Compound, System, Functional, Remark, "Energy difference from the polar Pca2_1 phase, E − E(Pca2_1) [meV per formula unit]"
P42/nmc tetragonal Hf₀.₂₅Zr₀.₇₅O₂ containing 6.25% silicon on the metal sites, "σ = 0, single SQS configuration, Zr₂₃Hf₇Si₂O₆₄", r2SCAN, the same calculation in r2SCAN+rVV10 missed its lab check; a more distorted form of the stress-free polar phase is lower, -33.6
HfO₂ with the monoclinic P21/c structure and dual cation substitution by Ca (3.12%) and W (3.12%), "σ = 0, single SQS configuration, Hf₃₀CaWO₆₄", r2SCAN, not checked against measurements, -54.8
ZrO₂ with the monoclinic P21/c structure and dual cation substitution by Ca (6.25%) and W (6.25%), "σ = 0, single SQS configuration, Zr₂₈Ca₂W₂O₆₄", LDA, not checked against measurements, -29.6
"tetragonal Hf₀.₅Zr₀.₅O₂:Mg,W (P42/nmc, 6.25% Mg and 6.25% W relative to all cations)", "σ = 0, single SQS configuration, Hf₁₄Zr₁₄Mg₂W₂O₆₄", HSE06 on r2SCAN+rVV10 geometries, "the same calculation in r2SCAN+rVV10 missed its lab check; the tetragonal cell is distorted, and is tetragonal only on average", 15.2
"tetragonal ZrO₂:Sc,W (P42/nmc, 6.25% Sc and 3.12% W relative to all cations)", "σ = 0, single SQS configuration, Zr₂₉Sc₂WO₆₄", PBEsol, the same calculation in r2SCAN+rVV10 missed its lab check, 23.4
m-HfO₂ (space group P21/c) with substitutional Sc at 6.25% of cation sites and H at 3.12% of anion sites, "σ = 0, single SQS configuration, Hf₃₀Sc₂O₆₂H₂", LDA, not checked against measurements, -54.2
tetragonal (P42/nmc) ZrO2 with Sr on 3.12% of the cation sites and Mo on 3.12% of the cation sites, "stress-free, one quasi-random Zr30SrMoO64 cell", PBEsol, the same calculation in r2SCAN+rVV10 missed its lab check, 1.9
monoclinic (P21/c) ZrO2 with Mg on 3.12% of the cation sites and Ta on 6.25% of the cation sites, "stress-free, one quasi-random Zr29Ta2MgO64 cell", r2SCAN+rVV10, not checked against measurements, -33.4